DFT results

DD-PBE0 on HSE06 geometries gives a complex of the Li interstitial and Li at the Ga position in wurtzite GaN (charge 0, spin 1/2, about Cs symmetry, nucleus: Li with 4 N at 1.85 to 2.29 Å, 1 Li at 2.03 Å and 3 Ga at 2.47 to 2.58 Å, part of the defect, 3.11 Å from the atom with the most spin) a ⁷Li Fermi contact coupling A_iso of 3.54 MHz, an axial component b of the ⁷Li hyperfine tensor (A∥ = A_iso + 2b) of 0.65 MHz, a C_Q(⁷Li) of -0.41 MHz and a Voronoi spin population of the atom of -0.001 electrons.